At the transition-state theory on RPBE level, a single Zr adatom at a B step (with a triangular microfacet) of Zn(0001) (remark: the same calculation in r2SCAN+rVV10 missed its lab check on barriers; probably depends on the cell's size; the prefactor is assumed, and may be tenfold off) shows a terrace site-to-site jump frequency per path at 25 °C of 0.023 s⁻¹, a terrace site-to-site jump frequency per path at 100 °C of 23 s⁻¹, a terrace site-to-site jump frequency per path at 250 °C of 65000 s⁻¹ and a terrace site-to-site jump frequency per path at 400 °C of 5.7e+06 s⁻¹. At the transition-state theory on PBEsol level, a single Zr atom adsorbed at the B step edge (triangular microfacet) of Hf(0001) (remark: the same calculation in r2SCAN+rVV10 missed its lab check on barriers; only a scale, as the barrier is under 3 kT) shows a terrace site-to-site jump frequency per path at 25 °C of 4.2e+11 s⁻¹, a terrace site-to-site jump frequency per path at 100 °C of 5.4e+11 s⁻¹, a terrace site-to-site jump frequency per path at 250 °C of 7.2e+11 s⁻¹ and a terrace site-to-site jump frequency per path at 400 °C of 8.5e+11 s⁻¹. At the transition-state theory on RPBE with r2SCAN+rVV10's prefactor level, a single Ni adatom at a B step (with a triangular microfacet) of Mg(0001) (remark: the same calculation in r2SCAN+rVV10 missed its lab check on barriers; the adatom is metastable, as it's lower once it enters or rearranges the surface; only a scale, as the barrier is under 3 kT) shows a terrace site-to-site jump frequency per path at 100 °C of 2.2e+11 s⁻¹, a terrace site-to-site jump frequency per path at 250 °C of 4.5e+11 s⁻¹ and a terrace site-to-site jump frequency per path at 400 °C of 6.8e+11 s⁻¹. At the transition-state theory on r2SCAN+rVV10 with PBEsol's prefactor level, a single Au atom adsorbed at the B step edge (triangular microfacet) of Rh(111) (remark: this method missed its lab check on barriers; the slab's magnetism may be an artefact; only a scale, as the barrier is under 3 kT) shows a terrace site-to-site jump frequency per path at 400 °C of 1.1e+11 s⁻¹. At the transition-state theory on r2SCAN+rVV10 level, a single Ti atom adsorbed at the B step edge (triangular microfacet) of Au(111) (remark: this method missed its lab check on barriers; a lower site may have been missed; the adatom is metastable, as it's lower once it enters or rearranges the surface) shows a terrace site-to-site jump frequency per path at 25 °C of 1.2e+10 s⁻¹, a terrace site-to-site jump frequency per path at 100 °C of 3.8e+10 s⁻¹ and a terrace site-to-site jump frequency per path at 250 °C of 1.3e+11 s⁻¹. According to transition-state theory on PBEsol with r2SCAN+rVV10's prefactor, a single Zr adatom at a B step (with a triangular microfacet) of Al(111) (remark: the same calculation in r2SCAN+rVV10 missed its lab check on barriers; the search for paths was incomplete; a lower site may have been missed; the adatom is metastable, as it's lower once it enters or rearranges the surface; a saddle lies slightly off the traced path; the prefactor is assumed, and may be tenfold off) has a terrace site-to-site jump frequency per path at 25 °C of 1.2e+08 s⁻¹, a terrace site-to-site jump frequency per path at 100 °C of 8.5e+08 s⁻¹, a terrace site-to-site jump frequency per path at 250 °C of 7.9e+09 s⁻¹ and a terrace site-to-site jump frequency per path at 400 °C of 2.7e+10 s⁻¹.